Se2Zr [R-3m], 2D sheet, thickness of 3 layers | rVV10 | hole mass (harmonic mean over directions) 0.185 m_e
AlInN3Sc [C2/c] | DFT-HSE06 | computed smallest direct gap 3.128 eV | hole mass (harmonic mean over directions) 0.583 m_e
Ge2N2O [Cm], Cd_Ge, 1 of 12 replaced | r2SCAN+D3(BJ)-ATM | computed widest gap near the Fermi level 1.953 eV | computed gap between filled and empty levels 0.438 eV
FeMn4Ni15 [P4/mmm] | PET-OMat-S (machine-learned potential) | energy of formation -0.1 eV per atom
AsNi2Sn [Pmmn], Ge_Sn, 1 of 8 replaced | optB88-vdW | density of states within about 0.4 eV of the Fermi level 0.527 states/eV per atom
Si4Sr5 [C2/m] | DFT-HSE06 (remark: doubtful: it includes the strain energy of another functional's geometry) | energy of formation -0.4 eV per atom
CaHfO3 [Cmcm], La substituting for Ca (4-fold site), 1 in 8 | DFT-PBEsol | substitution energy 0.8 eV
Al5Ni2TaTi2(100) slab [P4/mbm], thickness t = 17.2 Å | DFT-PBEsol | density of states within about 0.2 eV of the Fermi level 0.618 states/eV per atom